Computed values

compound, space group, theory, formation energy from the elements [eV atom⁻¹]
TiSiO4, F-43m, LAK, -3.13